DFT results

- Cs2H2Te (space group C2/c, monoclinic): MS-PBEl (remark: doubtful) hole mass (harmonic mean over directions) 2.858 m_e
- CaZn2O3 (space group I-4m2, tetragonal): AM05 (remark: doubtful) hole mass (harmonic mean over directions) 2.045 m_e
- Tl2RbAsF6 (space group Fm-3m): LAK hole mass (harmonic mean over directions) 1.549 m_e
- Cs2NaYbCl6 (space group Fm-3m): r2SCAN+rVV10 (remark: doubtful) hole mass (harmonic mean over directions) 1.682 m_e